Compound & Symmetry & Case & Method & Remark & Result \\
\hline
β-Si₃N₄ & P6₃/m, No. 176 & Ti at an interstitial site (Tiᵢ), net spin 2 μB at charge 0 and 1 μB at charge -1, in a metastable form at charge 0 & HSE06 + one-dimensional multiphonon theory & one charge is never the lowest (negative U); depends on where the coupling is taken; such values missed their lab check badly, and real capture can be far faster & direct NMP electron capture cross section, 300 K, charge state 0 2.7e-19 cm²; direct NMP electron capture cross section, 150 K, charge state 0 2.4e-19 cm²; direct NMP electron capture cross section, 450 K, charge state 0 3.9e-19 cm²; C_n (300 K, direct multiphonon capture, defect charge q = 0 before capture) 3.7e-12 cm³/s; thermal activation energy of σ_n near 300 K, electron capture at q = 0 0.01 eV \\
monoclinic HfO2 & P21/c & Tc on Hf's site, net spin 2 μB at charge -1 and 1 μB at charge -2 & HSE06 + one-dimensional multiphonon theory & such values missed their lab check badly, and real capture can be far faster & direct NMP electron capture cross section, 300 K, charge state -1 2.5e-17 cm²; direct NMP electron capture cross section, 150 K, charge state -1 7e-18 cm²; direct NMP electron capture cross section, 450 K, charge state -1 4.1e-17 cm²; C_n (300 K, direct multiphonon capture, defect charge q = -1 before capture) 2.4e-10 cm³/s; thermal activation energy of σ_n near 300 K, electron capture at q = -1 0.04 eV \\
4H-SiC & - & B dopant on a C site (B_C), on the quasi-cubic site of C, net spin 1 μB at charge 0 and 0 μB at charge -1 & HISS + one-dimensional multiphonon theory with HSE06 coupling & from an extrapolated curve; near or past the s-wave limit, so it only shows fast capture; such values missed their lab check badly, and real capture can be far faster & hole capture cross-section σ_p at 300 K via direct multiphonon emission, defect charge q = -1 before capture 2.2e-13 cm² \\
α-Al₂O₃ & R3̄c, No. 167 & Br dopant on an O site (Br_O), net spin 1 μB at charge +2 and 0 μB at charge +1, in a metastable form at charge +2 & r²SCAN + one-dimensional multiphonon theory with HSE06 coupling & one charge is never the lowest (negative U); one charge would lose its carrier to a band; such values missed their lab check badly, and real capture can be far faster & hole capture cross-section σ_p at 300 K via direct multiphonon emission, defect charge q = +1 before capture 1.6e-24 cm² \\